Calculated properties

Formula & Space group & Theory & Remark & Result \\
\hline
VAl2Sr3O9 & #164 & r2SCAN & - & elastic stiffness constant C11 338 GPa; elastic stiffness constant C12 110 GPa; elastic stiffness constant C13 94.6 GPa; elastic stiffness constant C33 359 GPa; elastic stiffness constant C44 104 GPa; elastic stiffness constant C14 21.9 GPa \\
SnMgTeO6 & #150 & r2SCAN & - & elastic stiffness constant C11 284 GPa; elastic stiffness constant C12 110 GPa; elastic stiffness constant C13 99.1 GPa; elastic stiffness constant C33 190 GPa; elastic stiffness constant C44 78.1 GPa; elastic stiffness constant C14 7.2 GPa \\
PbCuHo & #194 & r2SCAN & - & elastic stiffness constant C11 154 GPa; elastic stiffness constant C12 75.0 GPa; elastic stiffness constant C13 48.6 GPa; elastic stiffness constant C33 88.3 GPa; elastic stiffness constant C44 50.1 GPa \\
MoHf2O6 & #2 & r2SCAN+U & - & elastic stiffness constant C44 152 GPa; elastic stiffness constant C55 112 GPa; elastic stiffness constant C66 150 GPa; elastic stiffness constant C14 -3.8 GPa; elastic stiffness constant C15 1.0 GPa; elastic stiffness constant C16 -7.4 GPa \\
AlCo2Pr2 & #15 & r2SCAN & - & elastic stiffness constant C46 -3.7 GPa \\
Zn5NbZr4 & #123 & r2SCAN & elastically unstable & elastic stiffness constant C11 128 GPa; elastic stiffness constant C12 133 GPa; elastic stiffness constant C13 101 GPa; elastic stiffness constant C33 156 GPa; elastic stiffness constant C44 73.4 GPa; elastic stiffness constant C66 92.4 GPa \\
Au5CaGe2 & #71 & r2SCAN & elastically unstable & elastic stiffness constant C11 62.9 GPa; elastic stiffness constant C12 65.6 GPa; elastic stiffness constant C13 66.7 GPa; elastic stiffness constant C22 172 GPa; elastic stiffness constant C23 89.9 GPa; elastic stiffness constant C33 126 GPa \\
Ga7Cu5Mg & #44 & r2SCAN & - & elastic stiffness constant C44 43.2 GPa; elastic stiffness constant C55 44.1 GPa; elastic stiffness constant C66 41.0 GPa \\
BiInTi4N2 & #187 & r2SCAN & - & elastic stiffness constant C11 245 GPa; elastic stiffness constant C12 109 GPa; elastic stiffness constant C13 74.2 GPa; elastic stiffness constant C33 229 GPa; elastic stiffness constant C44 67.7 GPa \\
Rb3HSe2O8 & #15 & r2SCAN & - & elastic stiffness constant C11 40.3 GPa; elastic stiffness constant C12 12.6 GPa; elastic stiffness constant C13 16.7 GPa; elastic stiffness constant C22 37.4 GPa; elastic stiffness constant C23 19.3 GPa; elastic stiffness constant C33 42.7 GPa \\
TaVO4 & P2/c & r2SCAN+U & - & elastic stiffness constant C46 14.8 GPa \\
CuAg3F6 & #148 & r2SCAN & elastically unstable & elastic stiffness constant C11 76.2 GPa; elastic stiffness constant C12 69.0 GPa; elastic stiffness constant C13 56.8 GPa; elastic stiffness constant C33 52.6 GPa; elastic stiffness constant C44 0.4 GPa; elastic stiffness constant C14 -1.5 GPa \\